Computed values

Compound & Space group & Functional & Calculated band gap [eV] \\
\hline
K18BiP5 & Cm & HSE06 & 0.71 \\
HfSiF8 & P-1 & r²SCAN+rVV10 & 6.17 \\
Ag5F14Fe3 & R-3m, no. 166 & HSE06 & 2.60 \\
BrI2OTa & Cm, no. 8 & HSE06 & 1.95 \\